Computed values

## cristobalite-like germanium diselenide (space group I-42d), Cu_Ge
r2SCAN+rVV10 results
remark: this charge state isn't settled
shortest Cu–Se bond length, q = 0: 2.29 Å
off-center displacement of Cu (charge state 0): 1.09 Å
shortest Cu–Se bond length, q = -1: 2.33 Å
off-center displacement of Cu (charge state -1): 0.22 Å